First-principles data

Within DFT-PBEsol, the band of the torsion of OH bonded to Hf (one mode per cell) at the reacting site after the step Hf-O-H* + SiMe3(NMe2) → Hf-O-SiMe3* + HNMe2 (earlier: HfCl4 binds at O-H and loses Cl as HCl, then H2O replaces the grafted group's Cl with OH, releasing HCl (three times)) on α-cristobalite SiO2(101) surface with 4.9 single silanol groups per nm² (lateral cell size 1.6 nm²) (remark: such values missed their lab check in r2SCAN+rVV10; another conformer than in r2SCAN+rVV10; the product may have lower forms; less sure, as it couples to atoms that were held) is found to have a harmonic wavenumber of 437 cm-1.